According to r2SCAN, an O atom (bonded to 4 Zn; 3.64 Å from the defect) at interstitial H (charge -1; as H on metal; nearest metals Zn at 1.8 Å, In at 1.8 Å, In at 2.6 Å, In at 3.2 Å and Ga at 3.3 Å) in InGaZnO4 in the amorphous state (remark: such values missed their lab check; a learned potential made the glass; usually not the lowest form at this charge; includes a lasting rearrangement of the glass) has a ¹⁷O quadrupolar coupling constant C_Q of 3.04 MHz and a ηQ of 0.39.